| compound | symmetry | case | method | remark | result |
|---|---|---|---|---|---|
| SrAl2S4 | Fddd | Mn on Al's site, site 32h at 0.08 0.3 0.25 | r2SCAN with HSE06 band edges | further charges may be stable | photoluminescence linewidth at room temperature for recombination of a conduction-band electron with the defect in charge state 0 0.47 eV |
| SiSeS(100) surface | P2$_1$/c | Se-terminated, with S beneath, from the bulk band edges | r2SCAN+rVV10 | - | IP 6.40 eV |
| YScO$_3$ | Ibca | N atom occupying an O lattice site, Wyckoff site 16f, x = 0.12, y = 0.11, z = 0.16, optimal growth conditions for forming this defect | r2SCAN with HSE06 band edges | - | defect formation energy ΔH$_D$,q (q = +3, E$_F$ = E$_V$) -2.30 eV; defect formation energy ΔH$_D$,q (q = +2, E$_F$ = E$_V$) -1.17 eV; defect formation energy ΔH$_D$,q (q = 0, E$_F$ = E$_V$) 2.15 eV; defect formation energy ΔH$_D$,q (q = -1, E$_F$ = E$_V$) 4.57 eV |
| La2NiO4 | P42/ncm | (112) surface, ending in O over half a plane of O and LaO, from the bulk band edges | HSE | - | electron affinity (EA) 1.27 eV |
| ferroelectric orthorhombic HfO$_2$ | - | F atom occupying an O lattice site neighboring a Mg atom occupying a Hf lattice site | r²SCAN | - | (3-/-) CTL above the VBM 4.95 eV |
| Y4As3 | R-3m | - | r2SCAN+rVV10 | - | formation energy from the elements -1.51 eV per atom |
| Mg$_3$Al$_2$Si$_3$O$_{12}$ garnet | - | P atom occupying a Si lattice site | r2SCAN with HSE06 band edges | - | spectral width of the emission at room temperature (h⁺ capture, initial q = 0) 1.20 eV |
| TeOF$_2$(001) surface | P2$_1$ | F-terminated, with Te beneath, from the bulk band edges | r²SCAN | - | electron affinity (EA) 3.18 eV |